DFT results

Task: estimate the vdW-DF result for Hf4CNS2 (P-3m1).
Answer: D(E) averaged from about 0.4 eV below to about 0.4 eV above E$_F$ 0.320 states/eV per atom